Computed values

At the GGA-PBEsol level, tetragonal ScNb₂Ru₃ (P4/mmm) shows a cell volume per atom of 15.6 A^3/atom. At the SG4 level, orthorhombic KRb₃Br₂Cl₂F₄ (Amm2) (remark: doubtful: it includes the strain energy of another functional's geometry) shows a ΔE_mix vs. Amm2 KRb₃Cl₄F₄ and Amm2 KRb₃Br₄F₄ of -5.079 meV per atom. According to PET-OMAD-S (machine-learned potential), rhombohedral CuSiAsTe (R3m) has a cell volume per atom of 23.2 A^3/atom. According to DFT-LDA, tetragonal CaZn₂WAs₄ (I-42m) has an electronic density of states near the Fermi level (within about 0.2 eV) of 0.117 states/eV per atom. According to r²SCAN, tetragonal Ti₃HfCu₂ (P4/mmm) (lattice fixed to that of Sc₃HfCu₂) has a mean nearest-neighbor separation of 2.856 angstrom and a mean first-shell distance ⟨R⟩ for the Ti site of 3.021 angstrom. At the DFT-LDA level, cubic MoGe (Pm-3m) (lattice fixed to that of MoSi) (remark: without LO-TO splitting) shows an ω_max(Γ) of 240 cm^-1. According to HSE, tetragonal CsMg₄P₂As (P4/mmm) has a cell volume per atom of 25.9 A^3/atom. At the DFT-LDA level, tetragonal InAl₃P₂Sb₂ (P-4m2) shows a cell volume per atom of 25.5 A^3/atom. According to GGA-PBEsol, α-PbO2-type GeO₂ (shear strain of +1.5% between the [010] and [100] directions) has a strain energy of 1.057 meV per atom and a stress in shear of 2.444 GPa. At the r2SCAN+rVV10 level, monoclinic ZrMoSe₂Te₂ (P2/m) shows a cell volume per atom of 25.7 A^3/atom. At the mTASK level, trigonal LiInO₂ (P3m1) (remark: doubtful) shows a m_h* (harmonic average over directions) of 1.298 m0. At the r²SCAN level, triclinic W₃NbMo₂Ru₃Ni₃ (P-1) (remark: doubtful: the average over energy may be far from the value at the Fermi level itself, and can even change the other way) shows an electronic density of states near the Fermi level (within about 0.4 eV) of 0.611 states/eV per atom. At the SevenNet-l3i5 (machine-learned potential) level, tetragonal Cs₂SbOF₅ (I4mm) (remark: without LO-TO splitting) shows an ω_max(Γ) of 774 cm^-1. According to GAM, CsRbCdZnF6 (F-43m) (remark: doubtful) has a m_h* (harmonic average over directions) of 1.246 m0. According to GGA-PBEsol, rhombohedral InGa₆P₅As₂ (R3m) has a Θ_D (elastic) of 372.9 K and a m_h* (harmonic average over directions) of 0.216 m0. At the HISS level, SrCu2SiS4 (I-42m) shows a cell volume per atom of 19.9 A^3/atom. At the GGA-PBEsol level, Nb2CrCN2 (Pm) shows an electronic density of states near the Fermi level (within about 0.4 eV) of 0.373 states/eV per atom and a maximum zone-centre vibrational frequency of the computational cell of 711.5 cm^-1. At the EV93 level, monoclinic NaHTe (C2) shows an electron effective mass m* of 0.62 m0. According to GGA-PBEsol, trigonal Cu₃Al₃SeS₅ (P31m) has a S-wave velocity of the polycrystalline material of 2.546 km/s and a Θ_D (elastic) of 321.5 K. According to r²SCAN, monoclinic BaSrAg₂S₂Se (Cm) has a maximum zone-centre vibrational frequency of the computational cell of 250.4 cm^-1 and a ΔE_mix vs. C2/m Ba₂Ag₂S₂Se and C2/m Sr₂Ag₂S₂Se of 5.257 meV per atom. At the DFT-LDA level, cubic SnO₂ (Pa-3) (lattice fixed to that of PbO₂) (remark: doubtful: the gap is so narrow that the bands may be crossed or inverted) shows a computed band-gap energy of 0.08 eV. Experiment gives unstrained SnO2 (rutile, P42/mnm) a band gap of 3.54 eV (298 K, direct). At the r²SCAN level, rhombohedral PdAu (R-3m) (remark: doubtful: two programs disagree under PBEsol) shows a c lattice constant of 13.81 angstrom. At the r2SCAN+SOC level, tetragonal YAgZnAl₂ (I4mm) shows an electronic density of states near the Fermi level (within about 0.2 eV) of 0.367 states/eV per atom. According to DFT-LDA, MnFePtAl (F-43m) has a cell volume per atom of 12.4 A^3/atom.